* FeGe2 (iron digermanide) [I4/mcm]: BEEF-vdW (remark: doubtful: the average over energy may be far from the value at the Fermi level itself, and can even change the other way) density of states within about 0.2 eV of the Fermi level 0.468 states/eV per atom